CuAu-type PtNi, AFM stacking of FM (001) layers
functional: GGA-PBE
remark: doubtful
DOS within ~0.4 eV of EF: 1.747 states/eV per atom

Nb4ZrSe9Te (P3m1)
functional: PBE+D3(BJ)
DOS within ~0.4 eV of EF: 0.510 states/eV per atom

W₂Nb₂S₅Se₃ (P3m1)
functional: DFT-LDA
remark: doubtful
DOS within ~0.4 eV of EF: 0.377 states/eV per atom

Co4Hf4Ge7 (I4/mmm), +1% biaxial strain in the (001) plane, other dimensions held
functional: r²SCAN
remark: doubtful: the average over energy may be far from the value at the Fermi level itself, and can even change the other way
DOS within ~0.4 eV of EF: 0.525 states/eV per atom

AgCuIn₂Na₁₂O₈ (Amm2)
functional: r²SCAN
DOS within ~0.4 eV of EF: 0.138 states/eV per atom

Ta₂CN (Cm)
functional: GGA-PBE
DOS within ~0.4 eV of EF: 0.497 states/eV per atom

Cu₉CeMg₂ (P6₃/mmc)
functional: DFT-LDA
DOS within ~0.4 eV of EF: 0.886 states/eV per atom

W₂Nb₂SSe₇ (Pm)
functional: DFT-LDA
DOS within ~0.4 eV of EF: 0.451 states/eV per atom